DFT results

At the HISS level, a Si dangling bond (backed by three Si, a model of the Pb1 centre) with B in place of the Si near the interface of interface between SiO$_2$ and Si(001) (in the silicon, 0.7 Å away from interface 2) (remark: one site in one model; the same calculation in HSE06 missed its lab check) shows a (0/-1) charge transition level above the Si VBM of 1.20 eV.